First-principles data

An O atom (in C4H10AlO; bonded to C and Al; accepting 2 H bonds from O) of the adsorbed product of the step O-H* + AlMe2(OiPr) → O-AlMe(OiPr)* + CH4 on amorphous SiO2 surface with OH at an areal density of 4.1 nm⁻² (adsorbate coverage of 0.69 per nm²) was studied in r²SCAN ΔSCF on r²SCAN+rVV10 geometries (remark: its lab check passed, but had no case like this; one small patch, and a learned potential made the glass; the surface is metastable, as it has a lower form; the product may have lower forms), where its E_B(O 1s) (adsorbate-free surface E_vac = 0, calibrated to one experimental line) equals 537.05 eV, its ΔE_B(O 1s) relative to the substrate line equals -1.15 eV, its O 1s XPS shift due to initial-state effects, measured from the substrate's own peak equals -0.83 eV and its final-state term of ΔE_B(O 1s) relative to the substrate peak equals -0.32 eV.

Within PBEsol ΔSCF on r²SCAN+rVV10 geometries, an O atom (in C5H7O2; bonded to C, and to Ti of the surface; one of 2 alike) of reacted acetylacetone (enol) (split into C5H7O2 (on Ti) and H (on O)) on bare rutile TiO2(110) (coverage 0.87 per nm²) (remark: other products may be lower) is found to have an E_B(O 1s) (adsorbate-free surface E_vac = 0, calibrated to one experimental line) of 537.47 eV and a ΔE_B(O 1s) relative to the substrate line of 1.36 eV.